Simulation summary

DFT-r2SCAN gives tetragonal LaMgPd2Al (P4/nmm) an interband ε2 (3 eV) of 6.8 and an interband ε2 (5 eV) of 4.8.

DFT-r2SCAN gives orthorhombic Sc3RhO (Cmcm) a width of hyperbolic range of 0.00 eV and a mean interband ε2 from 800 to 2500 nm of 30.

r2SCAN+rVV10 gives Sr8AgN2 (C2/m) a volume of 43.6 Å³/atom.

DFT-r2SCAN predicts that orthorhombic Ba2Ga3Si (Fmmm) has a states at the Fermi level per eV per atom of its element (Ba 5d) of 0.56, a states at the Fermi level per eV per atom of its element (Ga 4s) of 0.005, a states at the Fermi level per eV per atom of its element (Ga 4p) of 0.31 and a states at the Fermi level per eV per atom of its element (Si 3p) of 0.24.